With ωB97X-D3(BJ), we obtain for gaseous Zn(SH)2 (name: bis(sulfanyl)zinc) an energy of zero-point vibrations of 0.495 eV, a lowest harmonic vibrational frequency of 101 cm^-1 and a highest harmonic vibrational frequency of 2743 cm^-1.
Calculations on a pair of neutral I and Hg atoms in vacuum (most stable electronic state found within the spin-unrestricted approach) with scalar-relativistic r2SCAN yield a ⟨S²⟩(R = 1.5 Å) of 0.75, a ⟨S²⟩(R = 1.6 Å) of 0.76, a ⟨S²⟩(R = 1.8 Å) of 0.76, a ⟨S²⟩(R = 2 Å) of 0.76, a ⟨S²⟩(R = 2.2 Å) of 0.76 and a ⟨S²⟩(R = 2.4 Å) of 0.76.
Calculations on a surface O atom (bonded to H, and to Ge of the adsorbate; accepting an H bond from O, donating an H bond to O; 0.6 Å above the adsorbate-free surface's top heavy atom) beside reacted GeH2 (turned into GeH3O (with OH from the slab, on Si)) on hydroxylated α-cristobalite SiO2(101) (single silanols, 4.9 OH/nm²) (surface coverage 0.61 nm⁻²) with r2SCAN ΔSCF on r2SCAN+rVV10 geometries (remark: its lab check passed, but had no case like this; other products may be lower) yield an O 1s core-electron binding energy (CEBE) from the adsorbate-free substrate's vacuum level on a scale anchored to one measured line of 537.57 eV, a XPS chemical shift of O 1s from the substrate component of -0.40 eV, an initial-state term of ΔEB(O 1s) relative to the substrate line of -0.19 eV and a core-hole screening contribution to the O 1s BE shift relative to the substrate signal of -0.21 eV.
With HSEsol, we obtain for lanthanum incorporated on the hafnium sublattice (La(Hf)) in hafnon (HfSiO4) (most stable configuration of each charge state) (remark: not checked against measurements) a relaxation volume of the defect with charge +1, electron chemical potential at the VBM of 18.5 Å³ and a defect relaxation volume in charge state +1 at EF = E_CBM of 22.1 Å³.
Calculations on the gas-phase dissociative ionization e⁻ + ZnCl2(NHMe2) → ZnCl(NHMe2)⁺ + Cl + 2 e⁻ with PBE0-D3(BJ)//ωB97X-D3(BJ) (remark: not checked against measurements) yield a 0 K thermochemical threshold energy of 10.47 eV.
With DFT (PBEsol), we obtain for P at the Σ13 (31-40)[0001] STGB in hcp Ru (one impurity atom per 0.83 nm²) (remark: the same calculation in r2SCAN missed its lab check) a solute binding energy at the most stable site relative to a substitutional site in bulk Ru, negative if bound of -2.23 eV.
With transition-state theory with Eckart tunneling on ωB97M-V//ωB97X-D3(BJ), we obtain for the exchange reaction Si(CH3)3(N(CH3)2) (g) + Zn(C2H5)2 (g) → Si(CH2CH3)(CH3)2(N(CH3)2) (g) + Zn(C2H5)(CH3) (g) (remark: not checked against measurements) a base-10 logarithm of the limiting high-pressure rate constant k∞ in cm³ molecule⁻¹ s⁻¹ at 100 °C of -39.4, a base-10 logarithm of the limiting high-pressure rate constant k∞ in cm³ molecule⁻¹ s⁻¹ at 200 °C of -34.8, a base-10 logarithm of the limiting high-pressure rate constant k∞ in cm³ molecule⁻¹ s⁻¹ at 300 °C of -31.7 and a base-10 logarithm of the limiting high-pressure rate constant k∞ in cm³ molecule⁻¹ s⁻¹ at 400 °C of -29.6.
With BEEF-vdW on rev-vdW-DF2 geometries, we obtain for an ordered monolayer of the carboxylic acid C19H38O2 (R-COOH → RCOO* + ½ H2, R = octadecyl) on bare Ta(110) (5.21 molecules per nm², 2 per cell) (remark: this kind of calculation missed its lab check; such changes were mostly too negative; a carboxylate has bent over, and binds through its carbon too) an overlayer-induced change in work function ΔW of -1.46 eV.
Calculations on the gas-phase EI fragmentation pathway PH(NH2) + e⁻ → [PH]⁺ + NH2 + 2e⁻ with ωB97M-V//ωB97X-D3(BJ) (remark: not checked against measurements; a structure keeps a stray imaginary mode) yield a 0 K thermochemical threshold energy of 13.35 eV.
With r2SCAN meta-GGA, we obtain for an O atom (neighbours Zn at 1.96 Å (which has 4 O), Ga at 2.02 Å (3 O), Zn at 2.06 Å (4 O), In at 2.09 Å (6 O); 3.17 Å from the defect) at an O vacancy holding one H (charge -1; as H on metal; the missing O was bonded to 1 In, 1 Ga and 1 Zn; nearest metals Ga at 1.4 Å, In at 1.8 Å, Zn at 2.2 Å, In at 3.2 Å and Zn at 3.3 Å) in amorphous multicomponent oxide with In, Ga and Zn cations in a mole ratio of 4:2:3 (remark: such values missed their lab check; a learned potential made the glass; it may ionize in a larger cell; metals trap two of the electrons, and in HSE06 such forms are almost never as stable as charge +1) a C_Q (e²qQ/h) of ¹⁷O of 1.94 MHz and a quadrupolar asymmetry parameter ηQ of 0.73.
Calculations on the gas-phase reaction ZrF4(PH3) → ZrF4 + PH3 with a collision-limit estimate on PBE0-D3(BJ) (remark: not checked against measurements) yield a log10 of an upper bound on the high-pressure rate constant in s⁻¹ at 200 °C of 12.3 and a log10 of an upper bound on the high-pressure rate constant in s⁻¹ at 300 °C of 13.0.
Calculations on a shorted capacitor of wurtzite Al0.67Sc0.33N (0001) between Ti-ended TiN(111) electrodes (8 cation planes thick, ordered alloy with zigzag chains of the rarer cation, rock-salt TiN strained to fit the film, abrupt single-domain model, with 1 N added for each outermost cation at its top interface, polarized away from the top interface) with LDA on r2SCAN+rVV10 geometries (remark: the same calculation in HSE06 missed its lab check; the electrode is strained by up to 5.6%; an electrode reconstructed) yield an electron injection barrier at the electrode from which the polarization points away of 1.77 eV, an EC − EF at the interface that the polarisation points towards of 1.28 eV, a hole Schottky barrier height with polarization pointing away from the interface of 0.93 eV and a φBp at the interface where P points from the film into the electrode of 1.42 eV.